With optB88-vdW//rev-vdW-DF2, we obtain for W(CH2)(CH3)5 adsorbed on Si-terminated tetragonal WSi2(112) (remark: the same calculation in rev-vdW-DF2 missed its lab check; some starts fell apart, so it may be short-lived) a reaction energy of formation from solid tungsten, gaseous CH$_{4}$ and gaseous H$_{2}$ of 5.77 eV.

Calculations on monoclinic (P21/c) ZrO2 with Se on 1.56% of the anion sites (stress-free, Zr32O63Se cell) with r2SCAN+rVV10 (remark: not checked against measurements) yield a one third of the trace of the optical dielectric tensor of 5.07.

With HSE06 on r2SCAN geometries, we obtain for an O atom (bonded to 2 In and 1 Ga at 1.85 to 2.06 Å) in InGaZnO$_{4}$ (amorphous, low density, 5.53 g/cm³) (defect-free, melt-quenched sample 5) (remark: such values missed their lab check; a learned potential made the glass) a ¹⁷O quadrupolar coupling constant C_Q of 4.43 MHz.

Calculations on CH$_{2}$CH adsorbed on Si-terminated PtSi(011) (axes b < a < c) with rev-vdW-DF2 yield a nearest surface Si distance from adsorbate C of 1.86 Å, a max. C-H bond length (adsorbate) of 1.10 Å and a length of the C–C bond in the adsorbed state of 1.34 Å.

Calculations on Ru at the Cu(111)‖3C-SiC(111) coincidence interface, SiC being Si-terminated (Cu-site substitutional solute 1.0 Å off the interface plane, 1 solute per 0.72 nm², 13:9 surface-cell ratio, 13.9° in-plane rotation, SiC under -1.4% and -1.4% strain) with r2SCAN (remark: not checked against measurements; an idealized interface, with no sites tried inside the SiC) yield a segregation energy from substitutional solution in bulk copper (negative when the solute is bound) of -1.02 eV.

Calculations on the initial uptake of (1-ethyl-1,4-cyclohexadiene)(ethylbenzene)ruthenium after the inhibitor acetylacetone (enol) (100 Pa; a layer with a one-molecule gap in each cell wherever it stays) on clean TiN(100) vs. amorphous Si$_{3}$N$_{4}$ (4.3 NH$_{2}$/nm², 4.3 NH/nm²) (p$_{precursor}$ = 10 Pa) with transition-state theory on optB88-vdW//r2SCAN+rVV10 (no better than guessing on published processes) (remark: r2SCAN+rVV10 missed its lab check on sticking probabilities; first steps on ideal surfaces, not a film's selectivity; one patch of a glass that a learned potential made; the slab has a lower form; this approach missed its lab check on selectivity; uptake on Si3N4 is rough; uptake on TiN(100) is rough) yield a log₁₀ of the uptake selectivity ratio, TiN(100) over Si$_{3}$N$_{4}$, at 150 °C of 0.3, a log₁₀ of the uptake selectivity ratio, TiN(100) over Si$_{3}$N$_{4}$, at 250 °C of -1.0 and a log₁₀ of the uptake selectivity ratio, TiN(100) over Si$_{3}$N$_{4}$, at 350 °C of -1.9.

Calculations on the aqueous cleavage of the Ge-O bond of Ge(OH)2F-OSiH3 (a cluster model of SiGe's oxide) by HF (3 further explicit waters, etchant at 1 mol/L, an alternative to the lowest path found, associative path) with PBE0-D3(BJ)/SMD//B3LYP-D4 (remark: this method missed its lab check) yield an activation free energy at 25 °C (largest rise from the reactants or any earlier minimum) of 32.4 kJ mol⁻¹.

Calculations on Ge–Ge bond cleavage by water in the Ge cluster model Ge(GeH$_{3}$)F$_{2}$-GeH$_{3}$ in the aqueous phase (direct pathway with no adduct intermediate, in pure water, 3 extra water molecules treated explicitly) with r2SCAN-D4/SMD//B3LYP-D4 (remark: this method missed its lab check; the change with temperature is unreliable; ωB97M-V's barriers for Ge and SiGe are far above those from measured etch rates) yield a log10 of the pseudo-first-order Eyring rate constant per bond in s⁻¹ at 80 °C in pure water of -8.2 and a log10 of the pseudo-first-order Eyring rate constant per bond in s⁻¹ at 160 °C in pure water of -5.9.

With HSE06//r2SCAN+rVV10, we obtain for the reaction HBr(g) → HBr(surface, split or whole) on initially clean, siloxane-terminated α-quartz SiO$_{2}$(0001) surface after adsorption of 4.9 HBr molecules per nm² (1.44 nm² surface cell) (remark: not checked against measurements; a rebuilt layer, which a real surface needn't reach) a mean energy change of the reaction on going from zero to this coverage of -0.45 eV and a mean energy of reaction for raising the coverage from 3.5 per nm² to this value of -0.43 eV.

With PBEsol, we obtain for Au_4 on clean tetragonal W$_{2}$N(001) (β-Mo$_{2}$N structure) (no chemical reaction with the support) (remark: the same calculation in r2SCAN+rVV10 missed its lab check; the surface is metastable, as it has a lower form) an energy of the heaped or upright form less the flat-lying form of 1.74 eV.

With r2SCAN, we obtain for the hcp/hcp Ti/Ru (0001) heterointerface (intermixed interface with ~25% of atoms randomly swapped between its two planes, lowest-energy of 3 small models, bottom crystal first, 13:16 matched surface cells, up to 1.1% strain, close-packed rows mutually rotated by 14°) (remark: the mixing is imposed, and needn't be stable) a shortest distance from Ti atoms in the lower slab to Ru atoms in the upper slab of 2.28 Å.

With HSE06, we obtain for a Ni dopant on a Ta site in anosovite-type N$_{5}$Ta$_{3}$ (Wyckoff position 8f, coordinated by 6 N at 2.09 Å on average) (remark: less sure for a partly filled d or f shell; this method missed its lab check) a trap level E$_{t}$ − E$_{v}$ (-1/-2) of 0.65 eV, a trap depth E$_{c}$ − E$_{t}$ (-1/-2) of 1.62 eV, a trap level E$_{t}$ − E$_{v}$ (-2/-3) of 1.03 eV and a trap depth E$_{c}$ − E$_{t}$ (-2/-3) of 1.24 eV.

Calculations on an isolated neutral Ca–Sn atom pair (lowest state found, E(AB) − E(A) − E(B)) with scalar-relativistic r2SCAN (remark: not checked against measurements) yield an interaction energy at a separation of 0.25 Å of 10318.4 eV, an interaction energy at a separation of 0.3 Å of 6791.7 eV, an interaction energy at a separation of 0.35 Å of 4578.9 eV, an interaction energy at a separation of 0.4 Å of 3215.0 eV, an interaction energy at a separation of 0.45 Å of 2333.3 eV and an interaction energy at a separation of 0.5 Å of 1744.0 eV.

With ωB97M-V//ωB97X-D3(BJ), we obtain for the oxidative addition MoCl$_{4}$(g) + H$_{2}$(g) → MoH$_{2}$Cl$_{4}$(g) (remark: this method missed its lab check on activation energies; part of the path wasn't followed, so the barrier may be higher) an enthalpy change from the separated reactants to the singlet activated complex at 298 K of 212.3 kJ mol⁻¹.

With PBE0-D3(BJ), we obtain for the gas-phase reaction Zn(OiPr)2 + H2O → Zn(OH)(OiPr) + iPrOH (remark: not checked against measurements) an enthalpy change of the reaction at 298 K of 1.5 kJ mol⁻¹ and an entropy of reaction at 298 K and 1 bar of 42 J/(mol K).

With TASK, we obtain for O vacancy near the amorphous Al$_{2}$O$_{3}$/amorphous SiO$_{2}$ interface (site in the amorphous Al$_{2}$O$_{3}$ film, 2.1 Å off interface 2, CN = 3 (Al)) (remark: one site in one model; a metastable level in HSE06; the same calculation in HSE06 missed its lab check) a (0/-1) charge transition level above the a-Al$_{2}$O$_{3}$ VBM of 4.64 eV and a (-1/-2) charge transition level above the a-Al$_{2}$O$_{3}$ VBM of 4.72 eV.

With r2SCAN, we obtain for an O atom (bonded to 1 In and 2 Ga; to 1 In and 3 Ga without the defect; 2.80 Å from the defect) at interstitial H (charge +1; as a hydroxyl; nearest metals Ga at 2.4 Å, Zn at 2.5 Å, Ga at 2.5 Å, Ga at 2.8 Å and In at 2.9 Å) in amorphous In-Ga-Zn oxide (In:Ga:Zn = 2:2:1) (remark: not checked against measurements; a learned potential made the glass; includes a lasting rearrangement of the glass; without the cell's charged background, about 0.2 eV higher per unit of positive charge; with the core hole its sign may differ) an O 1s BE shift (initial state only) vs. mean O BE of the defect-free film of -0.35 eV and an O 1s binding energy shift without final-state effects, relative to the same atom in the absence of the defect of -0.59 eV.

With HSE06, we obtain for P on Al's site in α-Al2O3 (space group R-3c) (charge -1, spin 1/2, about C3 symmetry, nucleus: Al with 6 O at 1.84 to 1.98 Å, 3.19 Å from the atom with the most spin, mean of 3 alike) (remark: the isotropic part lacks core polarization) an aluminum-27 A-tensor principal value closest to zero of 0.51 MHz, a principal ²⁷Al hyperfine coupling of second-largest magnitude of 0.66 MHz and a principal ²⁷Al hyperfine coupling of largest magnitude of 2.57 MHz.

Calculations on extra O atom at an interstitial site near the amorphous SiO$_{2}$/amorphous InGaZnO$_{4}$ interface (in a-InGaZnO$_{4}$, 6.2 Å from interface 2, bonded to 1 In, 1 O and 1 Zn for q = +2, to 2 Ga, 1 In and 1 Zn for q = -2) with r2SCAN (remark: one site in one model; a metastable level in HSE06; the glass itself may hold the carrier; includes a wider rearrangement of the stack; not converged with the cell's size; its depth differs with its charge; the same calculation in HSE06 missed its lab check) yield a (-1/-2) charge transition level above the a-InGaZnO$_{4}$ VBM of 0.70 eV.

Calculations on Ti(CH$_{2}$)Cl$_{3}$ adsorbed on the N/Ti-terminated TiN(100) surface with rev-vdW-DF2 yield a nearest surface N distance from adsorbate Ti of 1.97 Å, a minimum Ti-Ti bond length between adsorbate and surface of 2.92 Å, a nearest surface Ti distance from adsorbate C of 2.22 Å, a nearest surface Ti distance from adsorbate Cl of 2.50 Å, an intra-adsorbate Ti–C bond length of 2.02 Å and an intra-adsorbate C–H bond length of 1.10 Å.

Calculations on gaseous FeF3 (name: iron trifluoride) with B2GP-PLYP-D3(BJ)//ωB97X-D3(BJ) (remark: not checked against measurements) yield an IP_ad of 13.21 eV, an EA_v of 3.16 eV, an adiabatic electron affinity (AEA) of 3.50 eV and a vertical electron detachment energy of the anion of 3.93 eV.

With LAK + a wind-force scattering model, we obtain for the jump of one host Si atom into a neighboring Si vacancy in LaSi$_{2}$ (space group I4$_{1}$/amd, no. 141) (d = 2.44 Å, Δ(x, y, z) = (-0.5, 0, 0.08) in fractional coordinates) (remark: the same calculation in r2SCAN missed its lab check; its sign is often wrong in transition metals) an electron-wind coefficient K = Z*$_{wind}$ ρ for current along the jump (negative for a push along the electron flow) of -250 micro-ohm cm.

Calculations on InP (F-43m) with Ge replacing 3.7% of the P atoms (7.3×10²⁰ cm⁻³) (periodically arranged neutral impurities, cell dimensions from r2SCAN+rVV10 for the undoped crystal, no spin-orbit interaction) with LAK on r2SCAN geometries (remark: not checked against measurements; its carriers are neither clearly free nor bound; the valence band edge is ill-defined) yield a theoretical centre of gravity of the minority-spin impurity band in the band gap above the top of the valence band of 0.10 eV, a theoretical low-energy edge of the spin-minority impurity band (IB) in the forbidden gap, measured from the VB top of -0.01 eV, a theoretical upper limit of the minority-spin band of impurity gap states above the valence-band maximum (VBM) of 0.28 eV, a band filling of the minority-spin impurity states in the gap of 61 %, a Ge-projected weight of the in-gap impurity band (minority spin) of 19 % and a total projected weight on Ge's neighbors of the in-gap impurity states in the minority spin channel of 19 %.

With PBEsol on HSE06 geometries, we obtain for a native O interstitial in monoclinic HfO$_{2}$ (charge +1, spin 1/2, about C1 symmetry, nucleus: Hf with 8 O at 2.04 to 2.77 Å, 2.77 Å from the atom with the most spin) a spin density integrated over the atom's Voronoi cell of 0.001 electrons.

With r2SCAN, we obtain for a N3≡Ga• dangling bond near the Al$_{2}$O$_{3}$/Al$_{0.25}$Ga$_{0.75}$N(0001) interface (0.9 Å into the Al0.25Ga0.75N from interface 1, the Ga face, (0001), of Al0.25Ga0.75N against Al2O3, total charge +1, reaction: Ga-H + H on an anion → bare Ga + H2) (remark: one path at one site in one model; not checked against measurements) a reactant-state energy relative to the separated neutral dangling bond, H$_{2}$ gas molecule and hole at the top of the Al$_{0.25}$Ga$_{0.75}$N valence band of -1.94 eV, an activated-complex energy relative to an isolated uncharged dangling bond, H$_{2}$ in vacuum and a hole at the Al$_{0.25}$Ga$_{0.75}$N valence-band top of -1.87 eV and a final-state energy relative to the isolated neutral dangling bond, gas-phase H$_{2}$ and a hole at the Al$_{0.25}$Ga$_{0.75}$N VBM of -2.07 eV.

Calculations on gaseous Hf(NH3) (name: amminehafnium) with binary-encounter-Bethe (BEB) theory on Hartree-Fock orbitals with an ωB97M-V threshold (remark: not checked against measurements; Hartree-Fock's electronic state may differ from DFT's) yield a total electron-impact ionization cross section at 8 eV of 3.26 Å², a total electron-impact ionization cross section at 10 eV of 5.53 Å², a total electron-impact ionization cross section at 12 eV of 7.16 Å², a total electron-impact ionization cross section at 15 eV of 8.80 Å², a total electron-impact ionization cross section at 20 eV of 10.5 Å² and a total electron-impact ionization cross section at 30 eV of 12.0 Å².

Calculations on the oxidative addition Rh(acac)(cod)(g) + H$_{2}$(g) → RhH$_{2}$(acac)(cod)(g) (acac: acetylacetonate, cod: 1,5-cyclooctadiene) with PW6B95-D3(BJ)//ωB97X-D3(BJ) (remark: the same calculation in ωB97M-V missed its lab check on activation energies) yield an activation enthalpy ΔH‡ at 298 K for the singlet pathway from isolated reactants of 92.0 kJ mol⁻¹.

Calculations on cation-anion co-doped Hf$_{0.5}$Zr$_{0.5}$O$_{2}$ (Ga on 3.12% of metal sites, F on 1.56% of anion sites) in the antipolar orthorhombic Pbca phase (unstressed, disorder represented by a single Zr$_{16}$Hf$_{15}$GaO$_{63}$F quasirandom cell) with r2SCAN+rVV10 (remark: not checked against measurements) yield a shortest axis of the pseudocubic unit cell of 5.007 Å, an intermediate pseudocubic lattice parameter of 5.061 Å and a largest pseudocubic lattice parameter of 5.236 Å.

With binary-encounter-Bethe (BEB) theory on Hartree-Fock orbitals with an ωB97M-V threshold, we obtain for gaseous AlH(NMe2) (name: (dimethylamido)hydridoaluminium) (remark: not checked against measurements) a total electron-impact ionization cross section at 50 eV of 11.1 Å², a total electron-impact ionization cross section at 70 eV of 11.5 Å², a total electron-impact ionization cross section at 100 eV of 10.9 Å², a total electron-impact ionization cross section at 200 eV of 8.43 Å², a total electron-impact ionization cross section at 500 eV of 4.84 Å² and a total electron-impact ionization cross section at 1000 eV of 2.91 Å².

Calculations on single F adatom on a freestanding 1T-SnS$_{2}$ monolayer with rev-vdW-DF2 (remark: the same atoms are lower as another defect; one charge is never the lowest in HSE06 (negative U); such values missed their lab check) yield a trap level E$_{t}$ − E$_{v}$ (+1/0) of 0.86 eV, a trap depth E$_{c}$ − E$_{t}$ (+1/0) of 0.62 eV, a (+1/0) charge transition level relative to the vacuum level of -6.08 eV, a trap level E$_{t}$ − E$_{v}$ (0/-1) of 0.90 eV, a trap depth E$_{c}$ − E$_{t}$ (0/-1) of 0.59 eV and a (0/-1) charge transition level relative to the vacuum level of -6.05 eV.

Calculations on As_N substitutional defect at the 180° DW on (21$\bar{3}$0) in wz-GaN (IDB* wall with one kink per 2.5 unit cells, moving by kink propagation, q = 0, wall area per defect 87 Å²) with HSE06 on r2SCAN+rVV10 geometries (remark: not checked against measurements) yield an E$_{b}$ to the domain wall (positive if attractive) of 0.043 eV and a magnitude of the defect energy difference between the two domains of 0.000 eV.

Calculations on a Ga atom (bonded to 5 O at 1.86 to 2.06 Å) in amorphous In-Ga-Zn oxide (In:Ga:Zn = 3:1:2) (defect-free, quenched sample 3) with r2SCAN with semicore states (remark: such values missed their lab check; a learned potential made the glass) yield a ⁷¹Ga quadrupolar coupling constant C_Q of -18.9 MHz.